DFT results

According to r²SCAN, LiLuF4 in I41/a has a volume of 11.4 Å³ per atom.
At the r2SCAN+rVV10 level, rhombohedral Sc2GeTe in #166 shows a volume of 23.1 Å³ per atom.